We ran r²SCAN on Mg3Zn2As4 (C2/m) and found that its Zn 3d PDOS at EF (states/eV/Zn atom) is 0.006, its As 4s PDOS at EF (states/eV/As atom) is 0.013 and its As 4p PDOS at EF (states/eV/As atom) is 0.28.